Simulation summary

Formula, Space group, Theory, Result
Ba3Ca13, P-6m2, DFT (r2SCAN), nearest neighbours (Ca–Ca) 3.97 Å; nearest neighbours (Ba–Ca) 4.06 Å
NiCu2Zn2, Cmmm, DFT (r2SCAN), permittivity at 633 nm (ε1) -11; permittivity at 633 nm (ε2) 13
Y2Te3, R-3, r2SCAN+rVV10, field gradient Vzz (Te) -5.66 ×10²¹ V/m²; field gradient's asymmetry (Te) 0.46
C16H16N2O4S, P21, r2SCAN+rVV10, field gradient Vzz (S) 2.81 ×10²¹ V/m²; field gradient's asymmetry (S) 0.52; quadrupole coupling size (S) 4.72 MHz; highest NQR line (S) 2.47 MHz